DFT results

## monoclinic ordered TiSi0.625Ge0.375 in C2/m, monoclinic, (100) in-plane biaxial strain of -3%, no out-of-plane cell relaxation
MACE-MPA-0 (machine-learned potential) results
remark: doubtful
energy relative to the unstrained cell: 31.27 meV/atom
mean in-plane stress, positive in tension: -12.25 GPa